Computed values

* TaNbO5 [Pm], +2.4% biaxial strain in the (001) plane, other dimensions held: GGA-PBEsol calculated lowest direct band-gap energy E_dir 2.050 eV